HSE06 hybrid DFT gives a neutral hafnium-site vacancy (next to 2 C and 4 N) in Hf3ZrC2N2 (space group C2/m, No. 12) (32-atom cell, μi = μi(pure element)) (remark: doubtful: it includes the strain energy of another functional's geometry) an energy of formation of 4.56 eV.

DFT-LDA gives a neutral strontium-site vacancy (5-fold site) in Sr5Sn3 (space group Fmmm, No. 69) (tin-rich, 32 atoms/cell) (remark: doubtful: it includes the strain energy of another functional's geometry) an energy of formation of 1.60 eV.

MACE-MPA-0 (machine-learned potential) gives neutral copper at an interstitial site in MnGeCl4 (space group C2/m, No. 12) (36-atom cell, μi = μi(pure element)) (remark: doubtful: it includes the strain energy of another functional's geometry) an energy of formation of 1.79 eV.

PET-OMat-S (machine-learned potential) predicts that a neutral Mg vacancy in Mg2MnSe3 (space group Cm) (30-atom cell, from the pure elements) (remark: not the ground state) has an energy of formation of 3.73 eV.

optB88-vdW predicts that a neutral selenium-site vacancy (7-fold site) in Cs2SrPb2Se4 (space group C2/m, No. 12) (27-atom cell, μi = μi(pure element)) (remark: doubtful: it includes the strain energy of another functional's geometry) has an energy of formation of 2.66 eV.

MS2 gives neutral hydrogen at an interstitial site in InGa2Al5N8 (space group C222, No. 21) (32-atom cell, μi = μi(pure element)) (remark: doubtful: it includes the strain energy of another functional's geometry) an energy of formation of 2.75 eV.

r2SCAN+D3(BJ)-ATM predicts that a neutral Mg-on-Zn antisite (site 2 of 4) in Mg3Zn8Sn (space group P3m1) (36-atom cell, from the pure elements) has an energy of formation of 0.11 eV.

MACE-MPA-0 (machine-learned potential) predicts that a neutral antimony-on-gallium antisite (site 2 of 6) in Ga6AlAsSb6 (space group R3m, No. 160) (42-atom cell, μi = μi(pure element)) has an energy of formation of 1.10 eV.

DFT (PBEsol) gives a neutral cadmium-site vacancy in Sr2CdO3 (space group Imm2, No. 44) (30-atom cell, μi = μi(pure element)) an energy of formation of 3.46 eV.

r2SCAN+D3(BJ) gives a neutral arsenic-on-gallium antisite (next to 2 P and 2 Sb) in Ga4PAsSb2 (space group Pmm2, No. 25) (32-atom cell, μi = μi(pure element)) an energy of formation of 1.67 eV.

TM predicts that a neutral titanium-site vacancy (site 3 of 3) in Ti7TaC4 (space group R3m, No. 160) (24-atom cell, μi = μi(pure element)) (remark: doubtful: it includes the strain energy of another functional's geometry) has an energy of formation of 4.97 eV.

r2SCAN meta-GGA predicts that a neutral chromium-site vacancy in SrAgCrSe3 (space group P21/m, No. 11) (24-atom cell, μi = μi(pure element)) has an energy of formation of 3.12 eV.

DFT (PBEsol) gives a neutral magnesium-on-calcium antisite in CaMgIn (space group P31m, No. 157) (27-atom cell, μi = μi(pure element)) an energy of formation of 0.86 eV.

r2SCAN+SOC gives a neutral native boron interstitial in Zr6BI12 (space group R-3, No. 148) (38-atom cell, μi = μi(pure element)) (remark: doubtful: it includes the strain energy of another functional's geometry) an energy of formation of 1.09 eV.

r2SCAN+rVV10 predicts that neutral hydrogen at an interstitial site in NaBiHf2O6 (space group R3, No. 146) (40-atom cell, μi = μi(pure element)) has an energy of formation of 1.49 eV.

r2SCAN+SOC gives a neutral Zn-on-Pd antisite (13-fold site) in Pd5AgZn4 (space group P4/mmm) (40-atom cell, from the pure elements) (remark: doubtful: it includes the strain energy of another functional's geometry) an energy of formation of 0.55 eV.

OFR2 predicts that a neutral selenium-on-antimony antisite (site 2 of 2) in Sc5Sb4Se (space group Immm, No. 71) (30-atom cell, μi = μi(pure element)) (remark: doubtful: it includes the strain energy of another functional's geometry) has an energy of formation of -1.16 eV.

rev-vdW-DF2 gives a neutral tantalum-site vacancy (site 1 of 4) in Ta4MoSe10 (space group Cm, No. 8) (45-atom cell, μi = μi(pure element)) (remark: doubtful: it includes the strain energy of another functional's geometry) an energy of formation of 4.15 eV.

DFT (PBEsol) predicts that neutral lithium at an interstitial site in La3CdAlS7 (space group P63, No. 173) (24-atom cell, μi = μi(pure element)) has an energy of formation of 0.07 eV.

DFT (PBEsol) predicts that a neutral Hg vacancy in Cd2HgSeTe2 (space group C2) (24-atom cell, from the pure elements) has an energy of formation of 1.65 eV.

DFT-LDA gives a neutral lead-on-selenium antisite (next to 2 Cd, 1 Pb and 3 Sn) in PbCdSn2Se4 (space group P-1, No. 2) (32-atom cell, μi = μi(pure element)) (remark: doubtful: it includes the strain energy of another functional's geometry) an energy of formation of 2.03 eV.

HSE06 hybrid DFT gives a neutral calcium-on-barium antisite in Ba4Sr4Ca5 (space group P-1, No. 2) (26-atom cell, μi = μi(pure element)) (remark: doubtful: it includes the strain energy of another functional's geometry) an energy of formation of -0.01 eV.

DFT-LDA gives a neutral silver-site vacancy in AgCu4In (space group F-43m, No. 216) (24-atom cell, μi = μi(pure element)) (remark: doubtful: it includes the strain energy of another functional's geometry) an energy of formation of 1.11 eV.

DFT (PBEsol) gives a neutral nickel-site vacancy in Fe3Co4Pt2Ni (space group P4mm, No. 99) (40-atom cell, μi = μi(pure element)) an energy of formation of 1.21 eV.